Computed values

| Formula | Space group | Functional | Remark | Shear sound speed (polycrystalline) [km/s] | Debye temperature from elastic wave velocities [K] |
|---|---|---|---|---|---|
| Cd$_5$PbS$_6$ | No. 12 | PET-OMat-S (machine-learned potential) | - | 2.199 | 261.2 |
| ordered MgTe$_{0.5}$S$_{0.5}$ | No. 65 | HSE06 hybrid DFT | doubtful: two programs disagree under PBEsol | 2.059 | 225.1 |
| CaAgCu$_2$Ni$_2$ | No. 44 | DFT (PBEsol) | - | 2.677 | 369.3 |
| Lu5ScRu4Al2 | I4/mmm | PET-OMAD-S (machine-learned potential) | - | 2.261 | 282.8 |
| Nb3Ag | Fm-3m | r2SCAN meta-GGA | - | 1.950 | 251.8 |
| Ba$_2$SrFe$_3$O$_9$ | No. 164 | PET-OMat-S (machine-learned potential) | - | 3.658 | 517.3 |
| LiAgCuPS$_4$ | No. 39 | PET-OMat-S+D3(BJ) (machine-learned potential) | - | 2.090 | 264.1 |
| BaSrIn$_4$P$_4$ | No. 10 | r2SCAN meta-GGA | - | 2.696 | 295.3 |